First-principles data

We ran DFT (PBE) on ErSF [Pnma] and found that its density is 6.22 g/cm³ and its energy above competing phases is -4 meV/atom. Experimentally, ErSF (tetragonal PbFCl type, P4/nmm) has a density of 7.63 g/cm³ (X-ray density). When NaCo2O4 [C2/m] is calculated with r²SCAN+U, the density is 4.52 g/cm³ and the energy above competing phases is 9 meV/atom. When LuNiGa [Pnma] is calculated with r2SCAN meta-GGA, the density is 10.01 g/cm³, the energy above competing phases is -36 meV/atom, the cohesive energy is 4.61 eV/atom and the states at Fermi level is 0.54 per eV per atom. We ran r2SCAN meta-GGA on NaPtAs [P21/c] (no spin) and found that its density is 7.80 g/cm³, its cohesive energy is 3.80 eV/atom and its states at Fermi level is 0.11 per eV per atom. We ran r2SCAN meta-GGA on Cu2WCl6 [P21/c] and found that its density is 4.28 g/cm³, its energy above competing phases is 31 meV/atom and its cohesive energy is 3.44 eV/atom. When ordered TlSe0.5S0.5 [Fmmm] is calculated with r²SCAN+rVV10, the density is 7.96 g/cm³, the energy above competing phases is 4 meV/atom and the cohesive energy is 2.97 eV/atom. When KCdHfF7 [Cmcm] is calculated with r²SCAN+rVV10, the density is 4.98 g/cm³, the energy above competing phases is 29 meV/atom and the cohesive energy is 4.98 eV/atom. We ran r²SCAN+rVV10 on VO(PO4) [P4/n] and found that its density is 3.51 g/cm³, its energy above competing phases is -89 meV/atom and its cohesive energy is 5.72 eV/atom. We ran r2SCAN meta-GGA on ZnInGaTe4 [I-4] and found that its density is 5.56 g/cm³, its energy above competing phases is 3 meV/atom and its cohesive energy is 2.74 eV/atom. We ran r2SCAN meta-GGA on MgRh3H [Pm-3m] and found that its density is 9.34 g/cm³, its energy above competing phases is 29 meV/atom, its cohesive energy is 4.32 eV/atom and its states at Fermi level is 0.48 per eV per atom. When Ba3Fe2O8 [C2/m] is calculated with r2SCAN meta-GGA, the density is 5.35 g/cm³, the energy above competing phases is 20 meV/atom and the cohesive energy is 5.14 eV/atom. We ran r²SCAN+rVV10 on ordered CoTe0.75Se0.25 [Pmm2] and found that its density is 8.23 g/cm³, its energy above competing phases is 98 meV/atom, its cohesive energy is 3.86 eV/atom and its states at Fermi level is 0.55 per eV per atom. We ran DFT (PBE) on Co7Ni [P-6m2] and found that its density is 9.02 g/cm³, its energy above competing phases is 3 meV/atom, its cohesive energy is 5.00 eV/atom and its states at Fermi level is 0.93 per eV per atom. When Sc3Ni2CuAl3 [P-62m] is calculated with r2SCAN meta-GGA, the density is 4.59 g/cm³, the cohesive energy is 4.59 eV/atom and the states at Fermi level is 0.58 per eV per atom. When NiMn2F6 [C2/c] is calculated with r²SCAN+U, the density is 4.48 g/cm³. We ran r2SCAN meta-GGA on Cs4BaU3O12 [Im-3m] and found that its density is 7.17 g/cm³, its energy above competing phases is 38 meV/atom and its cohesive energy is 5.74 eV/atom. We ran r2SCAN meta-GGA on KMg4Ge2Sb [P4/mmm] and found that its density is 3.37 g/cm³, its cohesive energy is 2.61 eV/atom and its states at Fermi level is 0.01 per eV per atom. When TlTaF6 [Fm-3m] is calculated with r2SCAN meta-GGA, the density is 3.95 g/cm³ and the cohesive energy is 5.09 eV/atom. We ran DFT (PBE) on Ta2Co [I4/mcm] and found that its density is 14.96 g/cm³, its energy above competing phases is -67 meV/atom, its cohesive energy is 7.35 eV/atom and its states at Fermi level is 0.82 per eV per atom. When Co2TiTa2Te4 [P-3m1] is calculated with r²SCAN+rVV10, the density is 7.98 g/cm³, the energy above competing phases is 41 meV/atom, the cohesive energy is 5.08 eV/atom and the states at Fermi level is 0.24 per eV per atom. We ran r²SCAN+D4 on Cl2·2H2O [P21/c] and found that its density is 1.79 g/cm³ and its energy above competing phases is 29 meV/atom. We ran r²SCAN+rVV10 on Cs5SeI3 [P63/mcm] and found that its density is 3.93 g/cm³, its energy above competing phases is 87 meV/atom and its cohesive energy is 2.77 eV/atom. When Al3RhO6 [C2] is calculated with r²SCAN+rVV10, the density is 5.16 g/cm³ and the cohesive energy is 6.13 eV/atom. We ran DFT (PBEsol) on LuB2C2 [P4/mbm] and found that its density is 7.73 g/cm³ and its states at Fermi level is 0.15 per eV per atom.